Calculated properties

crystal; space group; system; theory; remark; result
amorphous In-Ga-Zn oxide (In:Ga:Zn = 3:1:1); -; "O atom (bonded to 3 In and 1 Zn; 3.32 Å from the defect) at an O vacancy holding one H (charge +1; as H on metal; the missing O was bonded to 2 In and 2 Zn; nearest metals Zn at 2.0 Å, In at 2.1 Å, In at 2.4 Å, Zn at 2.6 Å and Zn at 3.1 Å)"; LAK on r²SCAN geometries; "such values missed their lab check; a learned potential made the glass; the sign means little, as η is near 1"; NQCC C_Q for ¹⁷O -2.04 MHz
C at the coincidence interface of Cu(111) with C-terminated 3C-SiC(-1-1-1); -; one solute atom per 0.72 nm², matched at 13:9 surface cells, rotated by 13.9°, SiC strained by -1.4% and -1.4%; r2SCAN meta-GGA; "this method missed its lab check; an idealized interface, with no sites tried inside the SiC; includes a transfer of charge that parted faces wouldn't have"; "effect of solute on work of separation, per solute atom, Rice-Wang (positive = cohesion-enhancing, negative = embrittling), SiC-side fracture surface carrying the solute -0.48 eV; change in work of separation per unit area, solute on the SiC fracture surface -0.11 J/m²"
α-cristobalite SiO2(101) surface with 4.9 single silanol groups per nm²; -; "band of the bend of CH bonded to two C and Hf (the 5th highest in wavenumber of 5 such; 3 modes per cell) at the reacting site before the step O-Hf(C5H5)(NMe2)2* → O-HfH(C5H5)(NMe2)* + MeN=CH2 (earlier: HfCp(NMe2)3 binds at O-H and loses NMe2 as HNMe2), 1.6 nm² cell"; r²SCAN+rVV10; such values missed their lab check in r2SCAN+rVV10; "intensity-weighted band center in the harmonic approximation 817 cm^-1; harmonic frequency ω of the deuterated analog (D for H) 633 cm^-1"
GaInZnO4; R3m; tin atom occupying a gallium lattice site; r²SCAN with HSE06 band edges; "a further charge may be stable; this method missed its lab check"; "maximum stable charge state 1 e; lower limit of the stable charge states 0.00 e"
fluorine atom replacing tellurium in a free-standing 2H-MoTe2 monolayer; -; -; rev-vdW-DF2; such values missed their lab check; "transition level ε(0/+) measured from the VBM 0.59 eV; transition level ε(0/+) measured down from the CBM 0.52 eV; ε(+1/0) − E_vac -4.49 eV"
SiH2F2* on Si-terminated Mo3Si(110); -; -; RPBE//rev-vdW-DF2; the same calculation in rev-vdW-DF2 missed its lab check on binding energies; "ΔG_ads (harmonic approximation, 200 °C, 10 Pa) 0.41 eV; ΔG_ads (harmonic approximation, 300 °C, 10 Pa) 0.68 eV; ΔG_ads (harmonic approximation, 400 °C, 10 Pa) 0.94 eV"
amorphous Al2O3 with 7.2×10¹⁴ OH/cm²; -; "reaction WF6 → WF5* + F* at a full inhibitor layer of bis(dimethylamino)dimethylsilane (bound by SiMe2(NMe2)2 + H* → SiC4H12N* + C2H7N; 1.8 per nm²), 1.11 nm² cell, gas at 10 Pa"; transition-state theory on rev-vdW-DF2//r²SCAN+rVV10; "not checked against measurements; a product has no bond to the surface, and might desorb; a surface atom is drawn up, over an unknown barrier; from a constrained structure, not a true saddle; one patch of a glass that a learned potential made; other bonds change too; the slab has a lower form; the top may be a constrained point on the way into the layer; with estimated vibrations"; log10 of the rate constant of the reverse reaction in s⁻¹ at 400 °C -1.7
gaseous SiBr(OMe)3; -; name: bromotrimethoxysilane; PBE0-D3(BJ)//ωB97X-D3(BJ); "not checked against measurements; the ion is at best metastable"; "adiabatic electron affinity (AEA) -0.36 eV; anion vertical electron detachment energy (VEDE) 1.99 eV"
SiMe3(NMe2) adsorbed on hydroxylated rutile SnO2(110), with 4.7 terminal OH and 4.7 bridging OH per nm²; -; coverage 0.78 per nm², intact; r²SCAN+rVV10; "not checked against measurements; depends on the slab's thickness"; adsorption energy E_ads (negative = exothermic) -0.79 eV
wurtzite Al0.67Sc0.33N with Mg on 8.33% of the cation sites and Hf on 8.33% of the cation sites; -; stress-free, one quasi-random Al24Sc16Hf4Mg4N48 cell; r²SCAN+rVV10; -; "density 4.116 g cm⁻³; effective polar phonon wavenumber perpendicular to c 595 cm^-1; effective polar phonon frequency along the c axis 429 cm^-1"
(Zn, Si)-codoped w-AlN with Zn on 16.7% and Si on 16.7% of cation sites; -; (0001) film at -3% biaxial strain, one quasi-random Al32Zn8Si8N48 cell; r²SCAN+rVV10; -; "V/N_cation 19.86 Å3; c/a axial ratio 1.690; u_avg (wurtzite internal parameter) 0.3712; mean in-plane stress (tensile positive) -15.7 GPa"
substitutional N at the O site in a-InGaZnO with In:Ga:Zn = 4:1:1; -; at an O site originally bonded to Ga at 1.85 Å, Ga at 1.87 Å, In at 2.13 Å; HSE06 hybrid DFT; "a learned potential made the glass; not checked against measurements, and a related check on crystals missed; one site in one model"; transition level ε(−/+) measured from the VBM 1.44 eV
H-terminated Si(001)-(2×1) with one subsurface C atom directly below the reaction site; -; "reaction Ge2H6(g) + H* → GeH3* + GeH4(g) (exchange with a surface group; the molecule's Ge atom gives one of its own H atoms to the leaving group, and takes the surface's) at a surface Si atom, 2.36 nm² cell"; ωB97M-V//r²SCAN+rVV10 with a CCSD(T) cluster correction; not checked against measurements; "activation barrier from the adsorbed state 1.78 eV; relative energy of the transition state (zero = separated reactants) 1.31 eV; reverse activation barrier measured from the adsorbed final state 1.68 eV; overall reaction barrier, maximum energy rise from any state to a subsequent state, including product desorption 1.78 eV"
amorphous oxide with a metal composition of In:Ga:Zn = 5:1:3; -; "metal with a share of the trapped electrons at interstitial H (charge -1; with two electrons trapped on metals)"; HSE06 ΔSCF on r²SCAN geometries; "not checked against measurements; a learned potential made the glass; most sites may ionize in a larger cell; most sites include a lasting rearrangement of the glass; most sites are probably less stable than at charge +1"; 1-sigma scatter of the Zn 2p core-electron binding energy shift (ΔCEBE) across 5 sites where the atom concerned is zinc 0.12 eV
an isolated pair of neutral Ru and Pd atoms; -; lowest electronic state found, relative to the separate atoms; scalar-relativistic r²SCAN; not checked against measurements; "E_int at R = 1.4 Å 28.28 eV; E_int at R = 1.5 Å 16.77 eV; E_int at R = 1.6 Å 9.477 eV; E_int at R = 1.8 Å 1.826 eV; E_int at R = 2 Å -1.360 eV; E_int at R = 2.2 Å -2.303 eV"
silicon dangling bond with two Si neighbors and one O neighbor, near the interface of a HfO2/SiO2 bilayer on Si(001); -; 0.5 Å into the Si from interface 4, the lower (001) face of Si against SiO2, total charge 0, reaction: Si• + H2O → Si-OH + H; LC-ωPBE + transition-state theory with a kT/h prefactor; "one path at one site in one model; the released atom ends up bonded, not free; not checked against measurements"; "log10 of the ZPE-corrected reverse rate constant in s⁻¹ at 125 °C -8.9; log10 of the ZPE-corrected reverse rate constant in s⁻¹ at 400 °C 0.2"
amorphous oxide with a metal composition of In:Ga:Zn = 1:3:6; -; O atom (bonded to 1 In and 2 Zn at 1.92 to 2.08 Å), defect-free, quenched sample 2; LAK on r²SCAN geometries; "such values missed their lab check; a learned potential made the glass"; NQCC C_Q for ¹⁷O 4.93 MHz
amorphous gallium zinc oxide with an atomic Ga:Zn ratio of 1:1; -; "O atom (bonded to 2 Ga and 1 Zn; 3.66 Å from the defect) at interstitial H (charge -1; as H on metal; nearest metals Ga at 1.6 Å, Zn at 2.4 Å, Ga at 3.0 Å, Ga at 3.2 Å and Zn at 3.3 Å)"; LAK on r²SCAN geometries; "such values missed their lab check; a learned potential made the glass; usually not the lowest form at this charge"; NQCC C_Q for ¹⁷O 5.57 MHz
bond scission of adsorbed CH3C(C)C(CH2)CH3 that gives CH3C(CH2)C(C)CH2* and H* on ruthenium (10-15); -; -; optB88-vdW//rev-vdW-DF2; the same calculation in rev-vdW-DF2 missed its lab check; E_TS − E_IS, with the adsorbed reactant as initial state 0.19 eV
two-atom system of uncharged Se and Mo in free space; -; lowest electronic state found, relative to the separate atoms; scalar-relativistic Hartree-Fock; not checked against measurements; "E_int at R = 0.7 Å 676.7 eV; E_int at R = 0.8 Å 419.6 eV; E_int at R = 0.9 Å 270.4 eV; E_int at R = 1 Å 176.9 eV; E_int at R = 1.1 Å 117.1 eV; E_int at R = 1.2 Å 77.51 eV"
the gas-phase reaction Be(OMe)2 → Be(OMe) + OMe; -; -; ωB97M(2)//PBE0-D3(BJ); not checked against measurements; BDE at 298 K 498.6 kJ/mol
CdTe; F-43m; 1/2[110](001) slip, between atomic planes 1.64 Å apart; PBEsol on r²SCAN geometries; not checked against measurements; γ_us (normal and lateral relaxation) 886 mJ/m²
hydroxylated monoclinic ZrO2 (-111) surface with a bridging OH density of 4.5 nm⁻²; -; "H2 adsorbed on a full inhibitor layer of aniline (bound by aniline + OH* → C6H6N* + H2O; 2.3 per nm²), 1.33 nm² cell"; r²SCAN+rVV10; this method missed its lab check on layers' densities and losses; molecular adsorption energy (negative if bound) -0.08 eV
reaction chd* → cyclo[CH2CHCHCHCHCH]* + H* on Al-terminated Al3Ti(110); -; chd: 1,3-cyclohexadiene; harmonic transition-state theory on RPBE//rev-vdW-DF2; -; "log10 of the reverse rate constant in s⁻¹ at 300 °C, per site at unit coverages 6.4; log10 γ at 300 °C, γ = reaction probability per gas-surface collision -13.7"
Hf2Pd2In; P4/mbm; -; RPBE; "not checked against measurements; the lattice has imaginary phonons at 295 K in one or more functionals"; "S_F, summed over both spins 18.1 Å⁻²; ⟨v_F⟩ 4.76 ×10⁵ m/s; DOS at E_F 0.534 states/(eV atom)"
monoclinic HfO2; -; fluorine atom occupying an oxygen lattice site complexed with a silicon atom occupying a hafnium lattice site, in its lowest form at each charge; HSE06 hybrid DFT; not checked against measurements; "formation energy relative to the unstrained crystal at -1.5% hydrostatic volume strain, charge +1, Fermi energy at the valence band edge -60 meV; formation energy relative to the unstrained crystal at +1.5% hydrostatic volume strain, charge +1, Fermi energy at the valence band edge 37 meV; ΔE_form (-2% biaxial strain, (001) plane, q = +1, E_F at VBM) -525 meV; ΔE_form (+2% biaxial strain, (001) plane, q = +1, E_F at VBM) 264 meV; ΔE_f (q = +1, E_F = E_VBM) at -1% strain under uniaxial stress along [100] -68 meV; ΔE_f (q = +1, E_F = E_VBM) at +1% strain under uniaxial stress along [100] 66 meV"
Ni3Si; Pm-3m; diffusion of interstitial carbon; PBEsol on rescaled r²SCAN geometries; not checked against measurements; "migration barrier for 3D diffusion without ZPE correction 2.19 eV; migration energy E_m for three-dimensional diffusion including r2SCAN ZPE 2.13 eV"
gaseous MoCl4(NEt2)⁺; -; singlet, cation of: tetrachloro(diethylamido)molybdenum; ωB97X-D3(BJ); the ion is at best metastable; largest ∠Cl–Mo–N 119 degrees
diamond cubic Si; Fd-3m; interstitial Au; DD-RSH-CAM; "a lower state may be missing; spin-orbit coupling matters here, and is left out; a less sure level; may be too deep; less sure for a partly filled d or f shell; this method missed its lab check"; "transition level ε(0/+) measured from the VBM 0.95 eV; transition level ε(0/+) measured down from the CBM 0.14 eV"
amorphous indium gallium oxide with an atomic In:Ga ratio of 1:1; -; "O atom (neighbours Ga at 1.84 Å (which has 4 O), In at 2.02 Å (3 O), In at 2.25 Å (5 O); 4.25 Å from the defect) at interstitial H (charge 0; as a hydroxyl; nearest metals Ga at 2.4 Å, Ga at 2.6 Å, In at 2.7 Å, In at 2.8 Å and Ga at 2.8 Å)"; r2SCAN meta-GGA; "a learned potential made the glass; this form is never the stable one in HSE06"; "local s spin magnetization inside the PAW sphere 0.005 electrons; p component of the local spin magnetization in the PAW sphere 0.051 electrons"
aqueous HO2⁻ etch step that breaks the Si-O bond of the SiO2 model cluster SiF3-OSi(OH)3 but not the etchant's O-O bond; -; 3 further explicit waters, etchant at 1 mol/L, associative path; ωB97M-V/SMD//B3LYP-D4; this method missed its lab check; "ΔG_RC relative to isolated reactants (T = 25 °C) -18.7 kJ/mol; G_rel of the 1st TS (forming Si–O bond, 25 °C, zero at separated reactants) -13.0 kJ/mol; free-energy difference at 25 °C (first intermediate, an adduct, minus separated reactants) -16.6 kJ/mol; second-intermediate free energy referenced to the free reactants (adduct, 25 °C) -66.9 kJ/mol; relative Gibbs energy of the third transition state (Si-O bond formation, 25 °C, separated reactants = 0) -45.5 kJ/mol; ΔG(separated reactants → adduct IM3) at 25 °C -54.5 kJ/mol"
anatase polymorph of TiO2 with 1 Ba and 2 Ta incorporated substitutionally at Ti sites for every 16 formula units; -; lowest arrangement found, stress-free, space group P1, the ideal anatase cell's axes a ≤ b; r²SCAN+rVV10; not checked against measurements; "a-axis length 3.786 Å; lattice constant b 3.804 Å; length of lattice vector c 10.204 Å; volume per f.u. 36.72 Å3; max(abs(α − 90°), abs(β − 90°), abs(γ − 90°)) 1.7 degrees"